{"formula": "H2O adsorbate on an ε-TaN(10-11) slab with N termination", "xc": "rev-vdW-DF2", "shortest bond from adsorbate O to surface Ta [Å]": 2.25, "longest O-H bond length within the adsorbate [Å]": 0.99}
{"formula": "methanol/Ta(110) adsorption system with a clean substrate surface", "case": "coverage 0.81 × 10¹⁴ cm⁻², molecular state", "xc": "r2SCAN+rVV10", "remark": "at best metastable, as a reacted form is lower in r2SCAN+rVV10", "shortest bond from adsorbate O to surface Ta [Å]": 2.38, "largest change in C-O bond length on adsorption [Å]": 0.047, "largest change in O-H bond length on adsorption [Å]": 0.021, "largest change in C-H bond length on adsorption [Å]": -0.007}